Simulation summary

Calculations on the In_{Ge} defect in ZrCuGe (No. 139) (sublattice concentration 1/10) with DFT-PBEsol yield an energy of substitution of 1.74 eV.
Calculations on Ni substituting for Pd (next to 4 Cu, 5 Pd and 3 Y) in Y2Pd5Cu5 (Pmmm) (1 in 10) with DFT-r2SCAN yield an energy of substitution of 0.72 eV.
With DFT-r2SCAN, we obtain for the Ni_{Au} defect (next to 11 Au, 1 Pt and 1 Sr) in SrPtAu11 (No. 2) (sublattice concentration 1/22) an energy of substitution of 0.79 eV.
With DFT-r2SCAN, we obtain for the C_{Ge} defect (site 1 of 2) in GeSe2 (No. 43) (sublattice concentration 1/12) an energy of substitution of 3.31 eV.
With r2SCAN+D3(BJ), we obtain for the S_{N} defect in pyrite-type GeN2 (sublattice concentration 1/16) (remark: doubtful: it includes the strain energy of another functional's geometry) an energy of substitution of 4.29 eV.
Calculations on the Cl_{O} defect in Sr3CaIrO6 (No. 167) (sublattice concentration 1/24) with mBEEF (remark: doubtful: it includes the strain energy of another functional's geometry) yield an energy of substitution of 1.79 eV.
Calculations on the In_{Au} defect in AuAg3 (No. 139) (sublattice concentration 1/8) with PET-MAD-S 1.6 (machine-learned potential) yield an energy of substitution of 0.07 eV.
With DFT-PBEsol, we obtain for the Ga_{Si} defect in Pd2Si (No. 225) (sublattice concentration 1/8) an energy of substitution of 0.26 eV.
With DFT-r2SCAN, we obtain for Ge substituting for Se in PdSe (P42/m) (1 in 16) an energy of substitution of 1.12 eV.
With PET-OMAD-S+D3(BJ) (machine-learned potential), we obtain for the Sb_{Cu} defect in β-CuCNS (No. 186) (sublattice concentration 1/8) an energy of substitution of 2.34 eV.
With WC, we obtain for In substituting for Ta in Ta2O5 (Cmmm) (1 in 12) (remark: doubtful: it includes the strain energy of another functional's geometry) an energy of substitution of 8.58 eV.
With DFT-HSE06, we obtain for the Sb_{As} defect in Zr5Pb3As (No. 193) (sublattice concentration 1/4) an energy of substitution of 1.55 eV.
With r2SCAN+rVV10, we obtain for the In_{Nb} defect in Ba2LaNbO6 (No. 12) (sublattice concentration 1/4) an energy of substitution of 8.73 eV.
With mBEEF, we obtain for the Au_{Pd} defect (12-fold site) in HfPd5Al (No. 123) (sublattice concentration 1/20) (remark: doubtful: it includes the strain energy of another functional's geometry) an energy of substitution of 0.21 eV.
With mBEEF, we obtain for S substituting for Se in a sheet of SbSeCl (1 in 10) (remark: doubtful: it includes the strain energy of another functional's geometry) an energy of substitution of -0.07 eV.
Calculations on Al substituting for As in Ta4C2SbAs (P-6m2) (1 in 4) with rMS-RPBEl (remark: doubtful: it includes the strain energy of another functional's geometry) yield an energy of substitution of 1.44 eV.
With PET-MAD-S 1.6 (machine-learned potential), we obtain for the B_{Ge} defect in Ge3P4 (No. 215) (sublattice concentration 1/24) an energy of substitution of 0.34 eV.
Calculations on P substituting for O in MoO2 (Fm-3m) (1 in 32) with DFT (LDA) (remark: doubtful: it includes the strain energy of another functional's geometry) yield an energy of substitution of 7.52 eV.
With GAM, we obtain for the W_{Ti} defect (site 2 of 2) in Ti3SnC (No. 12) (sublattice concentration 1/18) (remark: doubtful: it includes the strain energy of another functional's geometry) an energy of substitution of 1.55 eV.
With PET-OMat-S (machine-learned potential), we obtain for W substituting for Sb in Y6Sb2As3Te (P-1) (1 in 6) an energy of substitution of 6.70 eV.
With DFT-PBEsol, we obtain for the As_{Te} defect in Bi2O2Te (No. 139) (sublattice concentration 1/5) an energy of substitution of 1.52 eV.
Calculations on the I_{Br} defect (next to 2 Th) in a sheet of SrThBr6 (sublattice concentration 1/24) with DFT-HSE06 yield an energy of substitution of 0.62 eV.
With SevenNet-l3i5 (machine-learned potential), we obtain for the Sb_{Si} defect in A15 Nb3Si (No. 223) (sublattice concentration 1/8) an energy of substitution of 0.50 eV.
Calculations on the Ga_{Sn} defect in La9ScSn2 (No. 123) (sublattice concentration 1/4) with DFT-PBEsol yield an energy of substitution of 0.96 eV.